r²SCAN ΔSCF on r²SCAN+rVV10 geometries run on amorphous HfO₂ surface with OH at an areal density of 6.7 nm⁻², O atom (bonded to H and Si, and to Hf of the surface; donating an H bond to O) of intact adsorbed SiMe3(OH), coverage 0.84 per nm² (remark: its lab check passed, but had no case like this; one small patch, and a learned potential made the glass) finished: O 1s BE (vs. E_vac of the adsorbate-free surface, one-point calibration to experiment) = 536.89 eV, XPS chemical shift of O 1s from the substrate component = 2.54 eV, O 1s XPS shift due to initial-state effects, measured from the substrate's own peak = 1.26 eV, O 1s core-level shift from the substrate line (final-state part only) = 1.28 eV
PBEsol ΔSCF on r²SCAN+rVV10 geometries run on hydroxylated α-Al2O3(0001), with 15.3 bridging OH per nm², surface O atom (bonded to H and 2 Al, and to Al of the adsorbate; 0.1 Å above the adsorbate-free surface's top heavy atom) beside the adsorbed product of the step O-H* + O-AlEt2* → (O)2AlEt* + C2H6 (earlier: AlEt3 monomer binds at O-H and loses Et as C2H6), coverage 0.73 per nm² (remark: its lab check passed, but had no case like this; the product may have lower forms) finished: O 1s BE (vs. E_vac of the adsorbate-free surface, one-point calibration to experiment) = 537.14 eV, XPS chemical shift of O 1s from the substrate component = 2.80 eV
PBEsol ΔSCF on r²SCAN+rVV10 geometries run on α-cristobalite SiO₂(101) surface with 4.9 single silanol groups per nm², surface O atom (bonded to Si, and to V of the adsorbate; level with the adsorbate-free surface's top heavy atom) beside the adsorbed product of the step O-VOCl2* + H → O-VOCl* + HCl (earlier: VOCl3 binds at O-H and loses Cl as HCl), coverage 0.61 per nm² (remark: its lab check passed, but had no case like this; the product may have lower forms) finished: O 1s BE (vs. E_vac of the adsorbate-free surface, one-point calibration to experiment) = 537.02 eV, XPS chemical shift of O 1s from the substrate component = -0.92 eV
r²SCAN ΔSCF on r²SCAN+rVV10 geometries run on hydroxylated wurtzite ZnO(10-10) with 3.0 terminal OH, 3.0 bridging OH and 3.0 H₂O per nm², surface O atom (bonded to Mo of the adsorbate; accepting an H bond from O; 2.0 Å above the adsorbate-free surface's top heavy atom) beside reacted MoF6 (turned into F6MoO (with O from the slab, on Zn)), coverage 0.75 per nm² (remark: its lab check passed, but had no case like this; other products may be lower; less sure, as electrons probably drifted into a level that the hole pulls down) finished: O 1s BE (vs. E_vac of the adsorbate-free surface, one-point calibration to experiment) = 536.20 eV, XPS chemical shift of O 1s from the substrate component = 1.25 eV, O 1s core-level shift from the substrate line (final-state part only) = 0.34 eV
HSE06 ΔSCF on r²SCAN+rVV10 geometries run on bare anatase TiO2(101), O atom (bonded to N) of intact adsorbed N2O, coverage 0.86 per nm² (remark: less sure, as electrons probably drifted into a level that the hole pulls down) finished: O 1s BE (vs. E_vac of the adsorbate-free surface, one-point calibration to experiment) = 540.80 eV, XPS chemical shift of O 1s from the substrate component = 5.16 eV
PBEsol ΔSCF on r²SCAN+rVV10 geometries run on (111) facet of In₂O₃ in the bixbyite structure, hydroxylated to 3.4 bridging OH per nm², surface O atom (bonded to 2 H and In; donating an H bond to Cl, donating an H bond to O; 0.6 Å above the adsorbate-free surface's top heavy atom) beside reacted HCl (split into Cl (on In) and H (on O)), coverage 0.56 per nm² (remark: its lab check passed, but had no case like this; other products may be lower) finished: O 1s BE (vs. E_vac of the adsorbate-free surface, one-point calibration to experiment) = 537.66 eV, XPS chemical shift of O 1s from the substrate component = 3.60 eV
r²SCAN ΔSCF on r²SCAN+rVV10 geometries run on clean hexagonal La₂O₃(0001), surface O atom (bonded to 3 La, and to Si of the adsorbate; 0.5 Å above the adsorbate-free surface's top heavy atom) beside reacted SiH2Cl2 (split into ClH2Si (on La and O) and Cl (on La)), coverage 0.83 per nm² (remark: its lab check passed, but had no case like this; other products may be lower; a little less sure, as it converged slowly) finished: O 1s BE (vs. E_vac of the adsorbate-free surface, one-point calibration to experiment) = 535.51 eV
RPBE ΔSCF on r²SCAN+rVV10 geometries run on bare cubic TaN(100), distorted, O atom (bonded to C, and to Ta of the surface; O-C 1.28 Å, O-surface Ta 2.11 Å; one of 2 alike) of intact adsorbed W(CO)6, coverage 0.65 per nm² (remark: its lab check passed, but had no case like this; the thin slab distorts; the surface is metastable, as it has a lower form; a lower magnetic state wasn't used; the slab is probably too thin, so it may be 0.4 eV off) finished: BE(O 1s) relative to the Fermi edge with single-line experimental calibration = 531.66 eV
PBEsol ΔSCF on r²SCAN+rVV10 geometries run on hydroxylated m-ZrO₂(-111) at a bridging OH coverage of 4.5 nm⁻², surface O atom (bonded to H and Zr; accepting an H bond from O; 0.4 Å above the adsorbate-free surface's top heavy atom) beside reacted dicobalt hexacarbonyl tert-butylacetylene (rearranged), coverage 0.75 per nm² (remark: its lab check passed, but had no case like this; other products may be lower) finished: O 1s BE (vs. E_vac of the adsorbate-free surface, one-point calibration to experiment) = 535.29 eV, XPS chemical shift of O 1s from the substrate component = 0.46 eV
r²SCAN ΔSCF on r²SCAN+rVV10 geometries run on clean β-Ga₂O₃(010) surface, O atom (bonded to C, and to Ga of the surface) of intact adsorbed acetylacetone (enol), coverage 0.73 per nm² (remark: its lab check passed, but had no case like this; the surface is metastable, as it has a lower form; at best metastable, as a reacted form is lower; a bond of the surface opens) finished: O 1s BE (vs. E_vac of the adsorbate-free surface, one-point calibration to experiment) = 537.76 eV, XPS chemical shift of O 1s from the substrate component = 1.42 eV, O 1s XPS shift due to initial-state effects, measured from the substrate's own peak = 0.82 eV, O 1s core-level shift from the substrate line (final-state part only) = 0.60 eV